Computed values

crystal  symmetry  theory  remark  formation energy from the elements [eV per atom]
La2Cu4P3  I-4m2  vdW-DF3-opt2  -  -0.70
LaPdZn2Si (lanthanum palladium zinc silicide)  Imm2, No. 44  PET-OMAD-S (machine-learned potential)  doubtful: it relaxed to a cell whose proportions differ from the given one's by over 8%  -0.63